According to DFT-PBEsol, randomly distributed Mo_W substitutional defects in WC (P6̄m2, hexagonal) (concentration 24% on the tungsten sublattice, 11.8 per 100 sites overall) has a minimum interatomic distance r_min for Mo-Mo pairs of 2.82 Å, a shortest Mo–W distance of 2.82 Å, a shortest Mo–C distance of 2.18 Å, a minimum interatomic distance r_min for W-W pairs of 2.82 Å, a shortest W–C distance of 2.18 Å and a minimum interatomic distance r_min for C-C pairs of 2.81 Å.